{"compound": "δ′-NTi₂", "system": "+2% biaxial strain in the (001) plane", "method": "DFT (PBEsol)", "density of states within about 0.2 eV of the Fermi level [states/eV per atom]": 0.465, "energy relative to the unstrained cell [meV/atom]": 14.01, "mean in-plane stress, positive in tension [GPa]": 8.648}